Computed values

crystal, symmetry, system, method, remark, result
hexagonal Ti, P6_3/mmc, "open step edge parallel to [1-100] between (0001) terraces, unreconstructed, one layer high, from the vicinal (11-27) surface with terraces 5.1 Å wide, mean of two alternating steps", RPBE on rescaled PBEsol geometries, such dipoles came out smaller than the few measured ones, step-induced dipole moment μ per edge repeat (μ > 0 lowers the work function) 0.677 D
TiN(111)/orthorhombic Hf0.5Zr0.5O2/TiN(111) stack, -, N atom (bonded to 6 Ti at 2.06 to 2.13 Å; 3.0 Å from the defect's centre; 1.2 Å into the electrode from the electrode's outer plane that the polarization points towards) at O on N's site (1.2 Å into the electrode from the electrode's outer plane that the polarization points towards) in a stack, r2SCAN ΔSCF, atoms' shifts narrowly missed their lab check; one small model of the interface; the stack's own moments are left out, N 1s chemical shift relative to the same atom in the absence of the defect 0.14 eV
amorphous In-Ga-Zn-O (In:Ga:Zn = 1:4:1), -, "O atom (bonded to 2 Ga and 1 Zn; 2.84 Å from the defect) at interstitial H (charge -1; as H on metal; nearest metals Ga at 1.7 Å, Zn at 1.9 Å, Ga at 2.5 Å, Ga at 2.6 Å and Ga at 3.2 Å)", LAK on r2SCAN geometries, such values missed their lab check; a learned potential made the glass; usually not the lowest form at this charge, ¹⁷O QCC (C_Q) 5.04 MHz
alpha-quartz SiO2, P3221, "P on Si's site next to a vacancy of Si, net spin 1 μB at charge 0 and 0 μB at charge -1, in a metastable form at charge 0", r2SCAN, this method missed its lab check, charge-state transition level (0/-1) referenced to the VBM 1.79 eV; charge-state transition level (0/-1) under the CBM 4.82 eV
amorphous In-Ga-Zn-O (In:Ga:Zn = 2:1:3), -, "In atom (neighbours O at 2.09, 2.14, 2.18, 2.19, 2.20 and 2.39 Å; nearest metal Zn at 2.95 Å), defect-free, quenched sample 5", HSE06 ΔSCF on r2SCAN geometries, not checked against measurements; a learned potential made the glass, In 3d XPS binding energy shift vs. the mean over In atoms in the defect-free film -0.03 eV
monoclinic ZrO2, P21/c, "La on Zr's site next to La on Zr's site, charge -1, spin 1/2, about C1 symmetry, nucleus: O with 3 Zr at 2.06 to 2.15 Å, 2.56 Å from the atom with the most spin", r2SCAN on HSE06 geometries, this charge is never the stable one; in a test radical the isotropic part was over 25% off the all-electron value, ¹⁷O isotropic hyperfine coupling constant -17.2 MHz; A_dip(¹⁷O) (A∥ = A_iso + 2A_dip) -13.6 MHz
"(100) silicon substrate, originally bare with buckled dimers in a p(2×2) pattern, that has taken up 1.7 × 10¹⁴ HBr/cm²", -, "recoil ejection of H from the surface, kick along the outward normal to the H atom, which has 1 H-Si bond to the surface and lies 0.64 Å below the highest atom, 1.18 nm² cell at 0 K", PBEsol on r2SCAN geometries, the same calculation in r2SCAN missed its lab check on differences between elements' cohesive energies, "unrelaxed binding energy of H (cost of removal as a neutral atom, all atoms fixed) 3.49 eV"
amorphous SiO_x network with stoichiometry x = 1.5 (represented by Si44O66), -, "reaction Si-O + NH3 → Si-NH2 + H-O of one molecule with one Si-O bond, at one 1.64 Å bond picked for a low transition state, with the attacked Si bonded to 3 O and 1 Si, and the leaving O to 2 Si at an angle of 141° to the bond", r2SCAN+rVV10, not checked against measurements; the glass is a bond-switching model, ΔE(free molecule + empty glass → pre-reaction complex) -0.52 eV
B-Ta2O5, C2/c, Fe on Ta's site, HSE06, this method missed its lab check on levels, zero-phonon line energy E_ZPL for capture of an electron by the defect with charge -1 3.61 eV; reorganization energy for electron capture by the q = -1 defect 1.58 eV; mean phonon energy Eph for capture of an electron by the -1 charge state 51 meV; lower-bound estimate of the Huang–Rhys parameter S for electron trapping in charge state -1 31.4; classical electron capture barrier for charge state -1 0.65 eV; PL band maximum ħω_max for radiative capture of a CBM electron in charge state -1 2.03 eV
amorphous In-Ga-Zn-O (In:Ga:Zn = 3:1:1), -, "In atom (bonded to 6 O; 3.92 Å from the defect) at interstitial H (charge +1; as a hydroxyl; nearest metals Zn at 2.3 Å, In at 2.6 Å, In at 2.6 Å, In at 2.6 Å and In at 3.0 Å)", r2SCAN, "such values missed their lab check, which had only other elements; a learned potential made the glass; the structure isn't a minimum in HSE06; includes a lasting rearrangement of the glass", ¹¹⁵In C_Q -311 MHz; EFG asymmetry parameter η 0.41
Ta(110) with 3.3 Br per nm² on its terrace, -, "etch step *TaBr2 + *Br → TaBr3(g) (the Ta is an adatom, and takes Br from the terrace), 1.23 nm² cell", RPBE//r2SCAN+rVV10, not checked against measurements; other bonds change too, barrier height 0.91 eV; reverse activation energy from an intermediate 0.27 eV
zinc-blende ZnS, F-43m, "vacancy of S, net spin 1 μB at charge +1 and 0 μB at charge 0", HISS, one charge is never the lowest (negative U), "configuration coordinate displacement ΔQ for the +1/0 transition 9.79 amu^½ Å; max. atomic displacement, +1/0 0.64 Å"
Sr-Ti co-doped wurtzite GaN with 4.17% Sr and 4.17% Ti on the cation sites, -, "stress-free, one quasi-random Ga44Sr2Ti2N48 cell, uniform polarization reversal through the layered hexagonal structure", r2SCAN, the same calculation in r2SCAN+rVV10 missed its lab check; real films switch at far lower fields, "Ec,int from the path's maximum slope, forward direction 37.4 MV/cm; intrinsic switching field from the maximum slope of the energy path, backward 37.7 MV/cm"
amorphous In-Ga-Zn-O (In:Ga:Zn = 5:1:3), -, "O atom (bonded to 3 In and 1 Zn; 3.24 Å from the defect) at an O vacancy with one H 3.7 Å away (charge +1; as H on metal; the missing O was bonded to 3 In and 1 Zn; the metals nearest to the vacant site are Zn at 1.6 Å, In at 2.1 Å, In at 2.6 Å, Zn at 3.0 Å and In at 3.0 Å)", HSE06 on r2SCAN geometries, such values missed their lab check; a learned potential made the glass, ¹⁷O QCC (C_Q) -2.79 MHz
tetragonal ordered Mg0.5Zn0.5Se, P-4m2, "As at the Zn position, an ordered alloy, in the growth that favours it most, with chemical potentials relative to the elements of 0 eV for As and -1.43 eV for Zn", r2SCAN+rVV10 with HSE06 band edges, not checked against measurements, formation energy E_f of the defect with charge +2 for a Fermi level at the top of the valence band -0.30 eV; formation energy E_f of the defect with charge +1 for a Fermi level at the top of the valence band -0.09 eV; formation energy E_f of the defect with charge 0 for a Fermi level at the top of the valence band 1.75 eV; formation energy E_f of the defect with charge -1 for a Fermi level at the top of the valence band 4.13 eV; formation energy E_f of the defect with charge -2 for a Fermi level at the top of the valence band 7.28 eV; ΔHf (EF = E_VBM + Eg/2) 1.39 eV
Ge-I, -, "B on a lattice site paired with Bi on a lattice site, at the measured lattice, charge 0, C3v symmetry, local vibrational mode: the 2nd highest of 2", r2SCAN, -, ν_harm 465 1/cm; harmonic wavenumber for a supercell of 64 lattice sites with single-k-point sampling 472 1/cm; ω_harm (defect B: ¹¹B → ¹⁰B) 487 1/cm
isolated Al adatom on Al(111) with in-surface Mo at a concentration of 1/4 ML, -, -, transition-state theory on PBEsol, "not checked against measurements; the added element's arrangement is assumed; the prefactor is assumed, and may be tenfold off; only a scale, as the barrier is under 3 kT", per-path rate constant for adatom exchange with a surface atom at 250 °C 2.5e+11 s⁻¹; per-path rate constant for adatom exchange with a surface atom at 400 °C 4.4e+11 s⁻¹
tungstenite (WS2), P6_3/mmc, "N at the S position, net spin 1 μB at charge 0 and 0 μB at charge -1", HISS, such values missed their lab check, luminescence band width at 0 K for capture of an electron by the defect with charge 0 0.06 eV; emission FWHM at 0 K for hole capture in charge state -1 0.05 eV
molybdenite (MoS2), P6_3/mmc, "C at the S position paired with a S vacancy, 2H polytype, at the measured lattice, charge -1, Cs but nearly C3v symmetry, local vibrational mode: the 2nd highest of 3", r2SCAN, -, ¹²C→¹³C isotope shift of the harmonic frequency for the defect's C atom -26.3 1/cm
"(111)-oriented CoSi2 with a bare surface ending in the atomic planes Si, Co, Si", -, "Ti atom (in Br3Ti; bonded to 3 Br, and to 4 Si and 3 Co of the surface) of reacted TiBr4 (split into Br3Ti (on Co and Si) and Br (on Co and Si)), coverage 0.91 per nm²", PBEsol ΔSCF on r2SCAN+rVV10 geometries, "its lab check passed, but had no case like this; its calibration, in a metal, may not carry over; other products may be lower; less sure for a transition metal in a compound", Ti 2p3/2 core-level binding energy relative to EF (calibrated against one experimental peak) 454.64 eV
amorphous Ga-Zn-O with Ga:Zn = 1:1, -, "O atom (bonded to 2 Ga and 2 Zn; 3.03 Å from the defect) at an O vacancy holding one H (charge +1; as H on metal; the missing O was bonded to 1 Ga and 2 Zn; nearest metals Zn at 1.6 Å, Zn at 1.9 Å, Ga at 2.8 Å, Ga at 3.2 Å and Ga at 3.4 Å)", HSE06 on r2SCAN geometries, "such values missed their lab check; a learned potential made the glass; includes a lasting rearrangement of the glass; the sign means little, as η is near 1", ¹⁷O QCC (C_Q) 3.11 MHz
yttrium-doped wurtzite AlN (33.3% of cation sites), -, "(0001) film at -2% biaxial strain, one quasi-random Al32Y16N48 cell, lowest unconstrained path found for polarization reversal in 48 formula units", PBEsol, not checked against measurements, ΔEsw (switching barrier) 28.6 meV per formula unit
bare Rh(111), -, "ordered monolayer of the alcohol C10H5F17O (R-OH → RO* + ½ H2, R = 1H,1H,2H,2H-perfluorodecyl), 3.22 molecules per nm², 2 per cell", BEEF-vdW on rev-vdW-DF2 geometries, not checked against measurements, grafting energy per molecule from the vapour onto the ungrafted surface (favourable when negative) -0.80 eV; surface work function prior to functionalisation 5.36 eV
3C-SiC, F-43m, "B on C's site next to B on Si's site, 3C polytype, charge +1, spin 1/2, about Cs symmetry, nucleus: C with 4 Si at 1.88 to 1.91 Å, 2.96 Å from the atom with the most spin, mean of 2 alike", r2SCAN on HSE06 geometries, probably depends on the cell's size, integrated spin magnetization in the atom's Voronoi volume 0.033 electrons